Calculated properties

Within HISS, an N vacancy with added H near the interface of Al2O3 on GaN(0001) (4.1 Å into the GaN from interface 1, the Ga face, (0001), of GaN against Al2O3) (remark: one site in one model; the passivant doesn't stay bonded at the defect; the same calculation in HSE06 missed its lab check) is found to have a transition level above valence band of GaN (+2/0) of 2.67 eV.
O interstitial near SiO2 on both polar faces of GaN (in the GaN layer, 0.1 Å from its Ga-polar (0001) boundary with SiO2 (interface 1), 0 state bonded to 2 Si, -2 state to 2 Ga) was studied in TASK (remark: one site in one model; the defect moves or rebonds away from this site; the same calculation in HSE06 missed its lab check), where its transition level above valence band of GaN (0/-1) equals 1.01 eV.